DFT results

[r2SCAN+U] VRuF8 (P-1): maximum local magnetic moment = 1.05 μ_B, saturation magnetization = 0.00 T, energy by which FM order is favored over the best competing order = -5 meV per magnetic atom
[DFT (r2SCAN)] BaLi2F4 (P2): D_calc = 4.60 g cm⁻³, crystal binding energy relative to isolated atoms = 4.81 eV/atom